First-principles data

AgAu<sub>2</sub>NbTe<sub>4</sub> (P-42m) was studied in HSE06, where its theoretical band-gap energy equals 1.47 eV.
Ta<sub>4</sub>Pt<sub>2</sub>C<sub>3</sub> (P-3m1) (rich: C) was studied in r²SCAN, where its surface energy of the most stable facet and termination in the C-rich limit equals 1.29 J/m^2 and its WF of the most easily formed facet in its most stable termination at the carbon-rich chemical potential limit equals 4.39 eV.
TaSbO<sub>4</sub>F<sub>2</sub> (Pnma) was studied in r²SCAN+rVV10, where its magnetization M equals 0.00 μ_B/atom.
Within r²SCAN, Ag<sub>4</sub>TeO<sub>4</sub>(SO<sub>4</sub>) (Cc) is found to have an E<sub>f</sub> of -0.80 eV/atom.
NaTh<sub>2</sub>P<sub>3</sub> (Immm) was studied in HSEsol, where its E<sub>f</sub> equals -1.30 eV/atom.
Within r²SCAN, ScNbFeAl<sub>3</sub> (R-3m) is found to have a maximum local magnetic moment of 2.52 μB, a μ<sub>0M</sub> of 0.23 T, an unsigned degree of spin polarisation at E<sub>F</sub> of 15 % and an energetic preference for ferromagnetism over the lowest-lying alternative ordering of 38 meV per magnetic atom.
Within r²SCAN, the point defect V<sub>N</sub><sup>×</sup> in Hf<sub>2</sub>ZrN (P6<sub>3</sub>/mmc) is found to have a total magnetic moment change ΔM upon vacancy formation of 0.00 μB.
Within r²SCAN+rVV10 with independent particles and HSE06's gap, where absorption reaches 1 per μm, CdPdSn2O6 (Cmmm) (gap: HSE06, wavelength: 589, thickness: 500) (remark: by direct transitions alone, 1.87 eV above the indirect gap) is found to have an optical absorption edge taken at α = 1 μm⁻¹ of 3.19 eV.
Within optB86b-vdW, In(HF)(HF<sub>2</sub>)F<sub>2</sub> (P-1) is found to have a magnetization M of 0.00 μ_B/atom.
Hf2Tl2C (P63/mmc) was studied in r²SCAN, where its E<sub>f</sub> equals -0.49 eV/atom.
the Sc<sub>2</sub>NiSi<sub>6</sub> (150) surface (Cmmm) (spin polarization neglected) was studied in r²SCAN, where its work function φ equals 4.10 eV.
Within the study of a defect (r²SCAN, along one configuration coordinate), the point defect P<sub>S</sub> in ZnBeS<sub>2</sub> (I-42d) is found to have an acceptor emission bandwidth at RT of 0.39 eV and a Huang-Rhys factor of the defect of 8.9.
vanadium tetrafluoride (VF<sub>4</sub>) (P2<sub>1</sub>/c) (start: r²SCAN) was studied in spin-polarised G0W0@r²SCAN (with r²SCAN+U's spin-orbit coupling added), where its r2SCAN+G0W0 band gap with SOC equals 3.96 eV, its conduction band edge spin splitting (r2SCAN+G0W0 with SOC) equals 0.00 eV and its energy of the lowest unoccupied d level above the conduction band minimum (G0W0 on r2SCAN, with SOC) equals 0.00 eV.
MnAs<sub>2</sub>O<sub>6</sub> (P6<sub>3</sub>/mcm) was studied in r²SCAN, where its rigidity modulus equals 45 GPa and its E equals 123 GPa.
Within r²SCAN, Ta<sub>6</sub>Nb<sub>5</sub>V<sub>3</sub>B<sub>8</sub>C<sub>8</sub> (Cm) is found to have a magnetization M of 0.00 μ_B/atom.
Within r²SCAN, Mg<sub>7</sub>Pt<sub>23</sub>Au<sub>4</sub> (Cmmm) is found to have an average volume per atom of 15.4 Å³ per atom.